Calculated properties

α-cristobalite SiO2(101) with 4.9 single silanols per nm², band of the rock of CH3 bonded to Si (mixed with the bend of OH bonded to Si; the highest in wavenumber of 3 such; 4 modes per cell) at the reacting site after the step O-H* + SiMe3(NMe2) → O-SiMe3* + HNMe2, 1.6 nm² cell / rev-vdW-DF2 (remark: such values missed their lab check in r2SCAN+rVV10; the product may have lower forms) / harmonic wavenumber (intensity-weighted mean): 853 cm-1